1. cluster of 3 Cu atoms on the 2×1-reconstructed Si(100) surface with one H adsorbed on each dimer atom, lowest-energy structure found, unreacted with the surface: DFT (PBEsol) (remark: the same calculation in r2SCAN+rVV10 missed its lab check; rests on an intact structure that is metastable against reacting with the surface; the flat form isn't level) energy per metal atom referenced to the bulk phase of the metal 1.26 eV, average binding energy per atom of the supported cluster, free-atom reference (positive = bound) 2.82 eV
2. aqueous C2H6NO2⁺, singlet, protonated at O on N, amide N and carbonyl O; ligand, in any protonation state: acetohydroxamate: ωB97M-V/SMD//B3LYP-D4 with no outer waters energy of the highest occupied molecular orbital -11.565 eV, LUMO level (possibly a diffuse orbital) 0.845 eV, solvation free energy (continuum model) -286.2 kJ mol⁻¹, magnitude of the dipole moment with the center of mass as origin 3.26 D
3. F-terminated β-Ga2O3(010) (11.6 F/nm²), reaction Ga* + 3 F* + 3 H(Me2amd)(g) → Ga vacancy + Ga(Me2amd)3(g) + 3 HF(g) (Me2amd = N,N'-dimethylacetamidinate) at a top Ga atom (originally bonded to 3 F and 2 O), 1.37 nm² supercell: rev-vdW-DF2//r2SCAN+rVV10 (remark: r2SCAN+rVV10 missed its lab check on which materials etch; the surface is metastable, as it has a lower form) energy change of the overall reaction per etched atom 4.09 eV
4. one Rh atom on free-standing monolayer h-BN with a single B vacancy whose 3 rim atoms are replaced by O, at its adsorption site: r2SCAN+rVV10 (remark: this method missed its lab check) magnitude of z relative to the sheet midplane 1.72 angstrom
5. a free-standing (100) film of 2 cation layers cut from rutile (P42/mnm) GeO2, bare: PBEsol on r2SCAN+rVV10 geometries (remark: not checked against measurements; the film left that phase as it relaxed, and what it became depends on the search) slab energy in excess of the bulk crystal divided by the total area of both surfaces 0.661 J m-2, total energy minus that of the bulk rutile (P42/mnm) phase 522.7 meV per cation, magnitude of the vacuum-level offset between the two faces 0.00 eV
6. the gas-phase reaction SiH3(NSi2H6) + H2O → SiH2(NSi2H6)(OH) + H2, NSi2H6: disilylamido: CCSD(T)//PBE0-D3(BJ) (remark: not checked against measurements; the barrier from the reactants' complex may be much higher) H_TS − ΣH(separated reactants) at 298 K, one step 138.1 kJ mol⁻¹
7. Cu(acac)2 adsorbed on Al-terminated θ-CuAl2(001), acac: acetylacetonate: detailed balance with unit sticking on optB88-vdW//rev-vdW-DF2 (remark: the same calculation in rev-vdW-DF2 missed its lab check on binding energies; a bond is so stretched that an adsorbate may be little more than its pieces) common logarithm of the desorption rate coefficient k_des in s⁻¹ at 200 °C -30.6, common logarithm of the desorption rate coefficient k_des in s⁻¹ at 300 °C -21.8, common logarithm of the desorption rate coefficient k_des in s⁻¹ at 400 °C -15.7
8. the gas-phase reaction SiH3(StBu) → SiH2 + tBuSH: ωB97M-V//PBE0-D3(BJ) (remark: not checked against measurements; the saddle lies below the separated products) one-step enthalpy of the transition state relative to the reactants at 298 K 256.9 kJ mol⁻¹, one-step activation free energy at 298 K and 1 bar 256 kJ mol⁻¹, one-step activation free energy at 500 K and 1 bar 256 kJ mol⁻¹, one-step activation free energy at 700 K and 1 bar 255 kJ mol⁻¹